- fluorite-type AuIn₂, manganese-for-indium substitution, 1 out of 16: LDA density of states N(E) averaged over approximately E_F ± 0.4 eV 0.370 states/eV per atom, spin polarization ratio near the Fermi energy -7.26 %, total spin magnetic moment of the cell 4.317 μ_B, largest on-site spin moment 4.286 μ_B
- AlC₂Cr₂Ti (P6₃/mmc): optPBE-vdW density of states N(E) averaged over approximately E_F ± 0.4 eV 0.698 states/eV per atom, spin polarization ratio near the Fermi energy 22.60 %, largest on-site spin moment 1.018 μ_B
- ordered HfIrCoIn₀.₅Al₀.₅ (P-4m2), rhodium-for-cobalt substitution, 1 out of 8: r²SCAN density of states N(E) averaged over approximately E_F ± 0.4 eV 0.265 states/eV per atom, spin polarization ratio near the Fermi energy 79.51 %, total spin magnetic moment of the cell 8.02 μ_B, largest on-site spin moment 1.510 μ_B
- Au₂Ti₅V (P-4m2), neutral antisite gold on the vanadium sublattice, 32-atom supercell: vdW-DF3-opt1 density of states N(E) averaged over approximately E_F ± 0.4 eV 1.032 states/eV per atom
- HfP₂Sc (I4₁/amd), yttrium-for-hafnium substitution, 1 out of 8: PBEsol density of states N(E) averaged over approximately E_F ± 0.4 eV 0.300 states/eV per atom
- Zn3Al3Ga2 (R-3m): r²SCAN+D3(BJ) density of states N(E) averaged over approximately E_F ± 0.4 eV 0.300 states/eV per atom
- Sr2Pd4Sn3As (P-4m2), neutral Sn-on-Pd antisite (site 2 of 3), 30-atom cell: optPBE-vdW density of states N(E) averaged over approximately E_F ± 0.4 eV 0.468 states/eV per atom
- Mo3VS3Te5 (P1), Ta substituting for Mo (site 1 of 3), 1 in 6: r²SCAN+SOC density of states N(E) averaged over approximately E_F ± 0.4 eV 0.446 states/eV per atom
- NPtV₃ (Pm-3m), carbon-for-nitrogen substitution, 1 out of 7: rMS-RPBEl density of states N(E) averaged over approximately E_F ± 0.4 eV 0.890 states/eV per atom
- GaPRu₂ (P4/mmm): PBEsol density of states N(E) averaged over approximately E_F ± 0.4 eV 0.269 states/eV per atom
- Al₂InPd₈ (C2/m): PBEsol density of states N(E) averaged over approximately E_F ± 0.4 eV 0.416 states/eV per atom, isotropic shear modulus μ (Hill approximation) 50.84 GPa, E_VRH 139.0 GPa, Poisson's ratio (Voigt–Reuss–Hill average) 0.367, polycrystalline P-wave velocity 4.825 km/s, polycrystalline transverse sound velocity 2.211 km/s
- Ba₂CaIn₂Sb₄ (C2/m): PBEsol (remark: doubtful) density of states N(E) averaged over approximately E_F ± 0.4 eV 0.294 states/eV per atom
- AgAu₅Sb (P4/mmm), neutral silver vacancy, 28-atom supercell: PBEsol density of states N(E) averaged over approximately E_F ± 0.4 eV 0.367 states/eV per atom
- C₂SbSiTi₄ (P-6m2), neutral antisite silicon on the carbon sublattice, 32-atom supercell: HSE06 density of states N(E) averaged over approximately E_F ± 0.4 eV 0.391 states/eV per atom
- Sc4SiTe3 (I4/mmm), Sb substituting for Si, 1 in 4: PBEsol density of states N(E) averaged over approximately E_F ± 0.4 eV 0.486 states/eV per atom
- PtNiCu2Al6 (P3m1), In substituting for Al (site 6 of 6), 1 in 24: PBEsol density of states N(E) averaged over approximately E_F ± 0.4 eV 0.202 states/eV per atom